- InGa5N3As3 [P3m1], C substituting for N (site 1 of 3), 1 in 12: HSE06 energy of substitution 1.3 eV
- orthorhombic pentaniobium trisilicide [Fmmm, No. 69], lead-for-niobium substitution (Pb_Nb) (4-fold site), 1 in 20: MACE-MPA-0 (machine-learned potential) energy of substitution 4.3 eV
- monoclinic BeHg5Te6 [Cm, No. 8], gold-for-mercury substitution (Au_Hg) (site 1 of 3), 1 in 15: r²SCAN energy of substitution 0.7 eV
- rhombohedral ordered Ge0.75Si0.25 [R-3, No. 148], arsenic-for-silicon substitution (As_Si), 1 in 16: r²SCAN energy of substitution 0.0 eV